Calculated properties

pristine CoSi2(111) terminated by a complete Si–Co–Si triple layer, surface Co atom (bonded to 7 Si, and to Cl of the adsorbate; 0.5 Å below the adsorbate-free surface's top heavy atom) beside reacted BCl3 (split into BCl2 (on Co and Si) and Cl (on Co and Si)), surface coverage 0.91 nm⁻² by r²SCAN ΔSCF on r²SCAN+rVV10 geometries (remark: its lab check passed, but had no case like this; its calibration, in a metal, may not carry over; other products may be lower) -> BE(Co 2p3/2) relative to the Fermi edge with single-line experimental calibration 778.23 eV
pristine Co(0001), surface Co atom (bonded to H and 9 Co; level with the adsorbate-free surface's top heavy atom; one of 3 alike) beside reacted SiH2I2 (split into SiH (on Co), H (on Co) and 2 × I (on Co)), surface coverage 1.19 nm⁻² by RPBE ΔSCF on r²SCAN+rVV10 geometries (remark: its lab check passed, but had no case like this; its calibration, in a metal, may not carry over; other products may be lower; about the mean of a spin-split line) -> BE(Co 2p3/2) relative to the Fermi edge with single-line experimental calibration 778.13 eV